Simulation summary

| compound | system | theory | remark | reaction energy with each species adsorbed separately [eV] |
|---|---|---|---|---|
| reaction of adsorbed 1-dimethylamino-2-propoxide with HCOOH* to form adsorbed 1-dimethylamino-2-propanol and HCOO* on Ni(111) | Hdmap: 1-dimethylamino-2-propanol, dmap: 1-dimethylamino-2-propoxide | optB88-vdW//rev-vdW-DF2 | not checked against measurements | 0.08 |
| CH3I(ads) → CH3(ads) + I(ads) on Si-terminated Mo5Si3(110) | - | optB88-vdW//rev-vdW-DF2 | not checked against measurements | -1.63 |